SnHfSi2O8 (Cmm2, orthorhombic) / r²SCAN / ΔEf -2.70 eV/atom
Cd2Mg2STe3 (Pmm2, orthorhombic) / r²SCAN / directional harmonic mean hole mass ⟨1/mh*⟩⁻¹ 0.378 m0
Mg4SiGeO8 (F-43m, cubic) / r²SCAN+D3(BJ) / mean electronic dielectric constant ε∞ 3.028 / direction-averaged n(0) 1.740 / signed birefringence (nε − nω) 0.000
V6IrAu (Pm-3, cubic) / HSE / Hill-averaged Poisson ratio 0.290 / polycrystalline P-wave velocity 6.048 km/s / transverse wave speed cT in a polycrystalline solid 3.289 km/s / Debye temperature ΘD from the average sound velocity 457.6 K